In2O3(110) (bixbyite type) covered by Al(001) / r2SCAN+rVV10 / spacing 1.85 Å
monoclinic tungsten trioxide-structured WO3(001) covered by TiAl(101) / r2SCAN+rVV10 / spacing 0.81 Å
Li(110) on Mo2C(101) (ζ-Fe2N structure) / r2SCAN+rVV10 / spacing 1.59 Å
ZrO2(001) (baddeleyite type) covered by Ni(111) / r2SCAN+rVV10 / spacing 1.39 Å
Ni(111) on La-ended La2SiO5(010) (X1 oxyorthosilicate structure) / r2SCAN+rVV10 / spacing 1.54 Å
C(001) (diamond type) covered by Rh(001) / r2SCAN+rVV10 / spacing 1.81 Å
Ti(0001) on BaF2(110) (fluorite structure) / r2SCAN+rVV10 / spacing 2.25 Å
lithium niobate-structured LiTaO3(11−20) covered by V(110) / r2SCAN+rVV10 / spacing 1.28 Å
B-type pentoxide-structured Nb2O5(100) covered by Bi(0001) / r2SCAN+rVV10 / spacing 2.64 Å
SiC(110) (zinc blende type) covered by Na(110) / r2SCAN+rVV10 / spacing 1.99 Å
Ru-terminated caesium chloride-structured RuSi(111) covered by Rh(001) / r2SCAN+rVV10 / spacing 1.83 Å
TiO2-terminated cubic perovskite-structured BaTiO3(001) covered by NiAl(110) / r2SCAN+rVV10 / spacing 2.02 Å
Pb(001) on Nb2O5(111) (B-type pentoxide structure) / r2SCAN+rVV10 / spacing 2.33 Å
scheelite-structured CaMoO4(112) covered by Pb(111) / r2SCAN+rVV10 / spacing 2.03 Å
C(0001) (graphite type) covered by CuZn(110) / r2SCAN+rVV10 / spacing 3.56 Å
Mo(110) on NaTaO3(010) (orthorhombic perovskite structure) / r2SCAN+rVV10 / spacing 2.35 Å
Cr(110) on ZnTiO3(0001) (ilmenite structure) / r2SCAN+rVV10 / spacing 1.85 Å
rock salt-structured MgO(110) covered by Os(0001) / r2SCAN+rVV10 / spacing 2.17 Å
HfO2(101) (tetragonal zirconia type) covered by Fe(110) / r2SCAN+rVV10 / spacing 1.29 Å
CuPd(110) on HfO2(−111) (baddeleyite structure) / r2SCAN+rVV10 / spacing 1.56 Å
MnP-structured NiSi(011) covered by TiAl(101) / r2SCAN+rVV10 / spacing 1.87 Å
monoclinic tungsten trioxide-structured WO3(−101) covered by TiN(001) / r2SCAN+rVV10 / spacing 1.99 Å
In2O3(110) (bixbyite type) covered by Pd(111) / r2SCAN+rVV10 / spacing 1.99 Å
zircon-structured YVO4(100) covered by Cu(111) / r2SCAN+rVV10 / spacing 1.93 Å